Calculated properties

crystal  symmetry  experiment  theory  length of lattice vector a [Å]  c-axis lattice parameter [Å]
D022 Ni$_3$V  #139  a = 3.54, c = 7.22 Å (D0_22)  vdW-DF-cx  3.486  7.125